DFT results

amorphous HfO2 with 6.7 OH/nm², reaction C3H7Cl2Si* + H* → C3H8 + Cl2Si* at a full inhibitor layer of trichloro(propyl)silane (bound by Si(nPr)Cl3 + H* → SiC3H7Cl2* + HCl; 2.5 per nm²), lateral cell area: 1.19 nm²; transition-state theory on rev-vdW-DF2//r2SCAN+rVV10 (remark: r2SCAN+rVV10 missed its lab check on layers' densities and losses; a lower path may exist; one patch of a glass that a learned potential made; with estimated vibrations); 250 °C rate constant in the forward direction, as log10(k/s⁻¹) -8.9
amorphous Al2O3 with 7.2 OH/nm², reaction C3H7Cl2Si* + H* → C3H8 + Cl2Si* at a full inhibitor layer of trichloro(propyl)silane (bound by Si(nPr)Cl3 + H* → SiC3H7Cl2* + HCl; 2.7 per nm²), lateral cell area: 1.11 nm²; transition-state theory on optB88-vdW//r2SCAN+rVV10 (remark: r2SCAN+rVV10 missed its lab check on layers' densities and losses; a lower path may exist; one patch of a glass that a learned potential made; the saddle may be that of another motion; the slab has a lower form; with estimated vibrations); 250 °C rate constant in the forward direction, as log10(k/s⁻¹) -8.6
clean W(110) surface, reaction C2H5O* → C2H4O + H* at a full inhibitor layer of ethanol (bound by EtOH → C2H5O* + ½ H2; 6.7 per nm²), lateral cell area: 1.48 nm²; transition-state theory on optB88-vdW//r2SCAN+rVV10 (remark: r2SCAN+rVV10 missed its lab check on layers' densities and losses; with estimated vibrations); 250 °C rate constant in the forward direction, as log10(k/s⁻¹) 6.0